| Compound | System | Functional | Remark | Lower limit of log10 of the uptake rate on H-terminated Si over that on SiO2 (150 °C) | Lower limit of log10 of the uptake rate on H-terminated Si over that on SiO2 (250 °C) | Lower limit of log10 of the uptake rate on H-terminated Si over that on SiO2 (350 °C) | Upper limit of log10 of the uptake rate on H-terminated Si over that on SiO2 (150 °C) | Upper limit of log10 of the uptake rate on H-terminated Si over that on SiO2 (250 °C) | Upper limit of log10 of the uptake rate on H-terminated Si over that on SiO2 (350 °C) |
|---|---|---|---|---|---|---|---|---|---|
| Si(100)-(2×1), with one H on each dimer atom versus amorphous SiO2 with 4.1 OH per nm² | initial uptake of bis(ethylbenzene)molybdenum with no inhibitor, precursor at 10 Pa | transition-state theory on r²SCAN+rVV10 (no better than guessing on published processes) | this method missed its lab check on sticking probabilities; first steps on ideal surfaces, not a film's selectivity; one patch of a glass that a learned potential made; the limits are for a further step that takes 1 s or no time; the slab has a lower form; this approach missed its lab check on selectivity; uptake on H-terminated Si is rough; uptake on SiO2 is rough | -16.2 | -13.7 | -11.4 | -7.8 | -3.6 | -0.8 |